Computed values

We ran r²SCAN+rVV10 on Ba<sub>2</sub>ZnSb<sub>2</sub> [Ibam, orthorhombic] and found that its low-frequency dielectric constant is 18.6.
When BaNbS<sub>3</sub> [P6<sub>3</sub>/mmc, hexagonal] is calculated with r²SCAN+rVV10, the enthalpy of formation is -1.77 eV per atom.